First-principles data

r2SCAN meta-GGA gives MAX-phase InNZr₂ (+1.6% biaxial strain in (0001), no Poisson relaxation) a density of states N(E) averaged over approximately EF ± 0.2 eV of 0.426 states/eV per atom, an E(ε) − E(0) of 8.559 meV/atom and a mean in-plane stress (negative in compression) of 4.810 GPa.